Calculated properties

Gd9Co7In14 in Fm-3m | PBE+U | lattice constant a 13.95 Å
FeCo2NiB2 in Cm, shear strain of +2.4% between the [010] and [100] directions | DFT-PBEsol | net magnetic moment 0.61 μB per atom
MnBi2Te4, 2D slab, biaxial in-plane strain ε = +1% | DFT-PBEsol | net magnetic moment 0.71 μB per atom
NiAu4 in Im-3m | PET-OMat-S (machine-learned potential) | shear modulus (Hill average) 27.38 GPa | Young's modulus (Hill average) 75.92 GPa | elastic constant C11 125.7 GPa | elastic constant C12 104.1 GPa | elastic constant C44 50.15 GPa | Poisson's ratio (Hill average) 0.386
CoPdNi2Si8 in Cm, biaxially strained by -0.8% in the (010) plane | DFT-PBEsol | volume 13.4 Å³ per atom
gray antimony (Sb), biaxially strained by +2% in the (0001) plane | DFT-PBEsol | lowest optical phonon at the zone centre (negative if imaginary) 70.06 cm⁻¹
Ge2COS in Cc | DFT-PBE | lowest optical phonon at the zone centre (negative if imaginary) 91.59 cm⁻¹
chromic chloride (CrCl3), 2D slab | DFT (LDA) | electron affinity 4.97 eV
ordered Hg0.5Zn0.5S in P63mc, +1.6% uniaxial deformation along [11-20] | DFT-PBEsol | volume 22.2 Å³ per atom
RhCo4Ni in Cm, biaxially strained by +2% in the (001) plane | DFT-PBE | density of states within about 0.2 eV of the Fermi level 1.040 states/eV per atom | spin polarisation near the Fermi level -59.00 % | largest spin moment on one atom 1.765 μB | energy relative to the unstrained cell 8.755 meV/atom | mean in-plane stress, positive in tension 5.827 GPa
Ba2SrCr3O9 in P1 | PBE+U | formation energy -2.57 eV per atom
ordered InP0.5As0.5 in Ima2 | PET-OMAD-S (machine-learned potential) | bulk modulus 59 GPa
TiMo in Cmmm, +1% uniaxial deformation along [001] | DFT (LDA) | volume 15.0 Å³ per atom
Bi2SbTe3 in P3m1, biaxially strained by -1% in the (0001) plane | RPBE+D3 (remark: doubtful: the k-points may have missed a band edge, or a crossing of bands) | theoretical smallest direct gap 0.255 eV
HfZr2N3 in I4/mmm | DFT (r2SCAN) | density of states within about 0.2 eV of the Fermi level 0.303 states/eV per atom
MnRu3 in P4/mmm, on the lattice of MnNi3 | DFT-PBEsol | net magnetic moment 0.00 μB per atom